DFT results

- aqueous ligand exchange [Al(H2O)6]³⁺ + C4H5NO4²⁻ → [Al(C4H5NO4)(H2O)3]⁺ + 3 H2O, ligand, in any protonation state: L-aspartate: ωB97M-V/C-PCM//B3LYP-D4 with no outer waters (remark: the same calculation in ωB97M-V/SMD missed its lab check) binding constant expressed as log10 K at 25 °C 44.8
- wurtzite BeO (P63mc), vacancy of Be next to a vacancy of O, in its lowest form at each charge: DD-r2SCAN (remark: not checked against measurements) lowest principal value of the force dipole tensor at defect charge q = 0 (positive when it dilates the crystal) 4.6 eV, P2 (q = 0), elastic dipole tensor eigenvalue with P1 ≤ P2 ≤ P3 (positive for expansion) 8.1 eV, largest principal value of the elastic dipole tensor in charge state 0 (positive for lattice expansion) 9.5 eV
- Si(100)-(2×1), with one Cl on each dimer atom, etch step (*Si)SiCl3 + Cl(g) → *Si• + SiCl4(g) (Cl• breaking the last Si-Si back bond; once the site has reacted with 2 Cl2), 1.18 nm² cell: HSE06-D3(BJ)//r2SCAN+rVV10 (remark: this method missed its lab check on barriers; includes the strain of a crowded layer; its electronic state is in doubt; semilocal DFT tends to lower or remove radicals' barriers) energy barrier of the back reaction from the adsorbed products 4.93 eV
- hydroxylated α-Al2O3(0001), with 5.1 terminal OH and 5.1 bridging OH per nm², reaction O-H* + HfCl4 → O-HfCl3* + HCl (first ligand exchange), calculated in a cell of 1.37 square nanometers: r2SCAN+rVV10 (remark: charges from the smooth valence density) Bader charge QB (reacting H, TS) 0.46 e, Bader charge QB (reacting Hf, TS) 2.55 e, Bader charge QB (reacting Cl, TS) -0.54 e
- *AlCl2 → *AlCl + *Cl on the Al/Ni-terminated NiAl(110) facet: r2SCAN+rVV10//rev-vdW-DF2 (remark: this method puts whole depositions too far uphill) ΔE of reaction with adsorbates at infinite separation 0.33 eV
- bare Mo(110), N atom (in C6H16NSi; bonded to 2 C and Si) of reacted SiH3(NiPr2) (split into C6H16NSi (on Mo) and H (on Mo)), coverage 0.89 per nm²: r2SCAN on r2SCAN+rVV10 geometries (remark: other products may be lower) ground-state Bader charge of N -1.55 e, Bader charge on N in the core-hole state, including the charge of the hole -1.35 e, adsorbate Bader electron gain in the core-hole state (overstates charge transfer) 0.66
- AlFI3 on the Al-terminated (110) surface of Al3Ti: rev-vdW-DF2 total net Bader charge summed over the adsorbate atoms -0.86 e, work-function difference between the surface with and without the adsorbate, one adsorbate per 1.4 nm² 0.42 eV, highest harmonic wavenumber of the adsorbate 570 cm-1
- bare W(110) surface, ordered monolayer of the amine C12H27N (R-NH2 → RNH2*, R = dodecyl), packing density 4.72 molecules/nm², 1 per supercell: rev-vdW-DF2 number of gauche torsions along the tails, Ng 0 per cell, average number of molecule–surface bonds 1 per molecule, molecule–substrate bond length d(N–W) 2.32 Å
- OH-terminated amorphous HfO2 (6.7 OH nm⁻²), reaction Hf(NO3)4 → Hf(NO3)3* + NO3*, cell footprint 1.19 nm²: optB88-vdW//r2SCAN+rVV10 (remark: not checked against measurements; one patch of a glass that a learned potential made) ΔEr for forming the adsorbed products from the non-interacting reactants -2.62 eV
- iPrOH adsorbed on bare monoclinic ZrO2(-111), coverage 0.75 per nm², intact: rev-vdW-DF2//r2SCAN+rVV10 adsorption energy (negative if bound) -1.39 eV
- gas-phase dissociative electron attachment e⁻ + Sb(iPr)Cl2 → SbCl2 + iPr⁻: PBE0-D3(BJ)//ωB97X-D3(BJ) (remark: not checked against measurements) thermochemical threshold Eth(0 K) 2.61 eV
- CO(ads) on tetragonal WSi2(112), Si termination, 1.24 nm² of surface per periodic cell: RPBE//rev-vdW-DF2 (remark: not checked against measurements; the surface itself rearranges; at best metastable in rev-vdW-DF2) average binding energy per adsorbate at 8.0 per nm², with negative meaning bound -0.35 eV, average binding energy per adsorbate at 12.1 per nm², with negative meaning bound 0.01 eV
- gas-phase reaction RhCl(CO)2 + NH3 → Rh(NH2)(CO)2 + HCl: r2SCAN-D4//PBE0-D3(BJ) (remark: not checked against measurements) molar enthalpy of reaction, Δ_rH_m, at 298 K 79.0 kJ/mol
- amorphous oxide with a metal composition of In:Ga:Zn = 1:1:4, O atom (bonded to 2 In and 2 Zn at 1.95 to 2.22 Å), quenched structure 3, no defects: r2SCAN with semicore states (remark: such values missed their lab check; a learned potential made the glass) ¹⁷O quadrupole coupling C_Q (eQV_zz/h) -2.01 MHz
- gas-phase reaction IrHF2 → IrF + HF: ωB97M(2)//PBE0-D3(BJ) (remark: not checked against measurements; spin-orbit coupling is treated only roughly) molar enthalpy of reaction, Δ_rH_m, at 298 K 212.3 kJ/mol
- the aqueous cleavage of the Si-O bond of Si(OH)3-OAl(OH)3⁻ (a cluster model of a silicate of Al) by acid hydrolysis with H3O⁺, 3 further explicit waters, etchant at 1 mol/L, associative path: ωB97M-V/SMD//B3LYP-D4 (remark: this method missed its lab check; the metal has fewer neighbors than in many solids, so may react far more easily than its film; the metal may hold too few waters; forms with a further bridge, which can be much lower, were left out) overall free-energy barrier ΔG‡ (25 °C, largest climb from the reactants or any earlier minimum) 85.8 kJ/mol, log10 of the per-bond transition state theory rate in s⁻¹ at 25 °C in 1 M etchant -2.2
- near-interfacial V_O defect with one Cl atom added, a-Al2O3 on a-InGaZnO4, 0.4 Å into the a-Al2O3 from interface 2: DFT-r2SCAN (remark: one site in one model; not checked against measurements) binding energy of Cl relative to a free Cl atom (positive if bound), charge state +1 before and after binding 3.16 eV
- single gas-phase pair of neutral C and Hf atoms, lowest electronic state found, unrestricted calculation: scalar-relativistic LDA (remark: unlike r2SCAN's) twice the total spin projection (2S_z) at 0.25 Å 2, twice the total spin projection (2S_z) at 0.3 Å 2, twice the total spin projection (2S_z) at 0.35 Å 2, twice the total spin projection (2S_z) at 0.6 Å 2, twice the total spin projection (2S_z) at 1.1 Å 0.00, twice the total spin projection (2S_z) at 1.3 Å 0.00
- ionizing electron–WF5(SH) collision producing WF5 + SH⁺ + 2e in the gas phase: r2SCAN-D4//ωB97X-D3(BJ) (remark: not checked against measurements) thermochemical threshold Eth(0 K) 13.04 eV
- amorphous oxide with a metal composition of In:Ga:Zn = 1:2:1, Ga atom (bonded to 4 O at 1.81 to 1.88 Å), quenched structure 4, no defects: DFT-r2SCAN (remark: such values missed their lab check; a learned potential made the glass) gallium-71 quadrupolar coupling C_Q 12.1 MHz, ηQ 0.83
- gas-phase dissociative electron attachment e⁻ + ScH(NHMe)2 → ScH(NHMe)⁻ + NHMe: CCSD(T)//ωB97X-D3(BJ) (remark: not checked against measurements; spin-contaminated) thermochemical threshold Eth(0 K) 3.47 eV
- amorphous oxide with a metal composition of In:Ga:Zn = 3:1:1, In atom (bonded to 6 O; 3.62 Å from the defect) at an O vacancy holding two H (charge +2; as one H on metal and a hydroxyl; the missing O was bonded to 3 In and 1 Ga; nearest metals Ga at 1.7 Å, In at 2.3 Å, In at 2.6 Å, In at 2.9 Å and In at 3.3 Å): DFT-r2SCAN (remark: not checked against measurements; a learned potential made the glass; without the cell's charged background, about 0.2 eV higher per unit of positive charge; with the core hole its sign may differ) ΔEB(In 1s, initial state) with respect to the pristine-film In average -0.10 eV, initial-state In 1s core-level binding energy shift relative to the same atom in the defect-free structure -0.07 eV
- dipolar dissociation (DD) of an isolated GeCl3(NC4H8) molecule by electron impact to give GeCl3⁻ and isomerized NC4H8⁺, ligand: pyrrolidino: ωB97M-V//ωB97X-D3(BJ) (remark: not checked against measurements) thermochemical threshold Eth(0 K) 4.35 eV
- gaseous PS, name: phosphorus monosulfide: binary-encounter-Bethe (BEB) theory on Hartree-Fock orbitals with an ωB97M-V threshold (remark: not checked against measurements) total electron ionization (EI) cross-section maximum 7.27 Å², electron energy at the ionization cross section maximum 58 eV